DFT results

- In1 Sb1 Te2 (No. 160): GGA-PBEsol lattice parameter along the a axis 4.275 Å, c 23.65 Å, calculated density 6.546 g/cm3, average nearest-neighbor distance 3.098 Å, minimum nearest-neighbour distance 3.060 Å
- As1 Ge1 N1 Sr2 (No. 11): r²SCAN directionally averaged hole effective mass (harmonic mean) 0.513 mₑ
- Ag1 Pd3 (No. 65): r²SCAN+D3(BJ) D(E) averaged from about 0.4 eV below to about 0.4 eV above E_F 1.001 states/eV per atom
- BeO (F-43m), (110) surface, 13.4 Å film: LAK (remark: doubtful: it includes the strain energy of another functional's geometry) surface energy per unit area 1.60 J/m^2
- Al1 N2 Sc1 (No. 26): GGA-PBEsol formation enthalpy -1.60 eV/atom
- Ba1 F5 La1 (No. 15): HSE03 calculated max. energy gap near E_F 8.980 eV, calculated E_LUMO − E_HOMO 8.980 eV
- palmierite-type Ba₃Nb₂O₈, Ce_Nb center, 1 in 4: GGA-PBEsol calculated max. energy gap near E_F 2.062 eV, calculated E_LUMO − E_HOMO 0.000 eV
- Au1 Pd1 (No. 166), Cu_Au center, 1 in 16: GGA-PBEsol D(E) averaged from about 0.4 eV below to about 0.4 eV above E_F 0.766 states/eV per atom
- Ca1 Ga1 Pd6 Sr1 (No. 8): PET-OMAD-S (machine-learned potential) formation enthalpy -0.59 eV/atom
- Cu3 O6 Ru1 (No. 148), Ir_Ru center (site 1 of 2), 1 in 4: r²SCAN (remark: doubtful: the cells may be in different spin or electronic states, so their differences needn't come from the stated change) spin polarization near E_F 43.99 %, M_tot per cell 5.001 μ_B, maximum site-projected spin moment 1.264 μ_B
- Nb4 Pt1 Ta5, (110)-oriented film, about 9 Å thick ({110} on the underlying cubic axes), with Hf for the outermost Nb: HSE D(E) averaged from about 0.2 eV below to about 0.2 eV above E_F 0.943 states/eV per atom
- (110) Mo3 W4 surface (No. 12), 8.6 Å film: PET-OMAD-S (machine-learned potential) surface energy per unit area 3.56 J/m^2